r2SCAN gives N_O near the a-Al2O3/a-InGaZn4O7 interface (0.0 Å into the amorphous Al2O3 from interface 1, at a site bonded to 2 Al + 2 Zn) (remark: one site in one model; shallow levels aren't counted; includes a wider rearrangement of the stack) a stable defect charge at E_F − E_V = 0, with E_V that of a-InGaZn4O7 of 2 e and a defect charge state with the Fermi level at the conduction band edge of amorphous InGaZn4O7 of -1 e.
TASK gives O-deficient site (V_O) with added S close to the a-HfO2/a-InGaZn4O7 interface (0.6 Å into the amorphous InGaZn4O7 from interface 1) (remark: one site in one model; shallow levels aren't counted; the passivant doesn't stay bonded at the defect; includes a wider rearrangement of the stack; a more oxidized form may be more stable; a charge that is stable in HSE06 wasn't tried in r2SCAN) a stable defect charge at E_F − E_V = 0, with E_V that of a-InGaZn4O7 of 6 e.